{"formula": "ZrCaO3", "sg": "R3c", "case": "evaluated at temperature T = 300 K", "xc": "r²SCAN", "lattice thermal conductivity within one 100 nm grain (a) [W/(m K)]": 5.7, "lattice thermal conductivity within one 100 nm grain (b) [W/(m K)]": 5.7, "lattice thermal conductivity within one 100 nm grain (c) [W/(m K)]": 5.4}
{"formula": "AuNbP2O8", "sg": "C2/m", "case": "n-type conduction", "xc": "HSE06 + SOC", "Seebeck coefficient at 900 K (doping 1e+18 per cm³) [μV/K]": -754, "Seebeck coefficient at 900 K (doping 1e+19 per cm³) [μV/K]": -555, "Seebeck coefficient at 900 K (doping 1e+20 per cm³) [μV/K]": -360, "Seebeck coefficient at 900 K (doping 1e+21 per cm³) [μV/K]": -187}
{"formula": "Mg2C3", "sg": "C2/m", "case": "n-type conduction", "xc": "HSE06 + SOC", "Seebeck coefficient at 300 K (doping 1e+18 per cm³) [μV/K]": -419, "Seebeck coefficient at 300 K (doping 1e+19 per cm³) [μV/K]": -234, "Seebeck coefficient at 300 K (doping 1e+20 per cm³) [μV/K]": -119, "Seebeck coefficient at 300 K (doping 1e+21 per cm³) [μV/K]": -40}
{"formula": "AlAsO4", "sg": "I-4", "case": "hole carriers", "xc": "r²SCAN + SOC", "remark": "The holes are so heavy that they may hop rather than move in bands, which the calculation assumes", "Seebeck coefficient at 900 K (doping 1e+18 per cm³) [μV/K]": 943, "Seebeck coefficient at 900 K (doping 1e+19 per cm³) [μV/K]": 745, "Seebeck coefficient at 900 K (doping 1e+20 per cm³) [μV/K]": 546, "Seebeck coefficient at 900 K (doping 1e+21 per cm³) [μV/K]": 347}
{"formula": "alpha-CoSO4", "xc": "r²SCAN+U", "vibrational free energy (50 K) [meV/atom]": 92, "vibrational free energy (100 K) [meV/atom]": 91, "vibrational free energy (200 K) [meV/atom]": 83, "vibrational free energy (298 K) [meV/atom]": 70, "vibrational free energy (600 K) [meV/atom]": -4, "vibrational free energy (1000 K) [meV/atom]": -153}
{"formula": "ScO2", "sg": "C2/m", "case": "evaluated at temperature T = 600 K", "xc": "r²SCAN", "frequency below which heat is carried (50%) [cm-1]": 152, "frequency below which heat is carried (90%) [cm-1]": 331}
{"formula": "Ga2Zn3CdAg2S8", "sg": "P1", "xc": "r²SCAN", "electron Frohlich coupling": 0.496, "electron polaron binding [meV]": 19, "electron polaron mass [m_e]": 0.20, "hole Frohlich coupling": 1.17, "hole polaron binding [meV]": 46, "mean longitudinal polar phonon [meV]": 38}
{"formula": "Al2Ca4Si2O11", "sg": "C2", "xc": "r²SCAN", "energy of formation [eV per atom]": -3.29}
{"formula": "Ba6As3O", "sg": "Cmc2_1", "xc": "r²SCAN+rVV10", "rms displacement along one axis at 0 K (Ba) [Å]": 0.044, "rms displacement along one axis at 0 K (As) [Å]": 0.051, "rms displacement along one axis at 0 K (O) [Å]": 0.069}
{"formula": "As2Se2S", "sg": "C2/m", "case": "n-type conduction", "xc": "HSE06 + SOC", "Seebeck coefficient at 300 K (doping 1e+18 per cm³) [μV/K]": -416, "Seebeck coefficient at 300 K (doping 1e+19 per cm³) [μV/K]": -226, "Seebeck coefficient at 300 K (doping 1e+20 per cm³) [μV/K]": -71, "Seebeck coefficient at 300 K (doping 1e+21 per cm³) [μV/K]": -24}
{"formula": "PrZr3F15", "sg": "R3m", "xc": "r²SCAN", "static permittivity": 12.3}
{"formula": "UBa2K3S6", "sg": "C2/m", "case": "evaluated at temperature T = 600 K", "xc": "r²SCAN+rVV10", "lattice thermal conductivity (a) [W/(m K)]": 1.0, "lattice thermal conductivity (b) [W/(m K)]": 0.90, "lattice thermal conductivity (c) [W/(m K)]": 0.66}
{"formula": "Ti4BaO9", "sg": "Pmmn", "xc": "r²SCAN", "mean linear thermal expansion (1000 K) [ppm/K]": 9.9}
{"formula": "BaSnSi3O9", "sg": "P-6c2", "xc": "r²SCAN", "remark": "signs depend on the cell's orientation", "Pockels coefficient (r22) [pm/V]": -1.01}
{"formula": "CrTeS4", "sg": "P2/m", "case": "evaluated at temperature T = 600 K", "xc": "r²SCAN+rVV10", "frequency below which heat is carried (50%) [cm-1]": 64, "frequency below which heat is carried (90%) [cm-1]": 149}
{"formula": "BeCN2", "sg": "I-4m2", "xc": "r²SCAN", "largest shear thickness coupling k2 [%]": 1.1, "largest clamped film e31f [C/m²]": 0.45, "largest harvesting figure [GPa]": 2.2}